crystal, symmetry, functional, average QTAIM charge of Sr [e], average QTAIM charge of Co [e], average QTAIM charge of Ir [e], average QTAIM charge of O [e]
trigonal IrCoSrO6, P312, r2SCAN+U, 1.71, 1.58, 2.37, -0.94